Computed values

RuV<sub>8</sub> (space group I4/mmm, tetragonal) by r²SCAN (remark: metallic, and in good metals electrons carry most of the heat) -> Pugh ratio (K/G) 4.71, v<sub>l</sub> 6.19 km/s, transverse acoustic velocity 2.52 km/s, mean sound velocity v<sub>m</sub> 2.85 km/s, Debye temperature 359 K, glass limit of κ<sub>lat</sub> 1.1 W/mK